First-principles data

According to r²SCAN, MgHfO3 (magnesium hafnate) (R3c) has an optical dielectric constant calculated with r2SCAN of 3.84.

According to r²SCAN, ScAsTe (Pnma) has an optical dielectric constant calculated with r2SCAN of 25.59.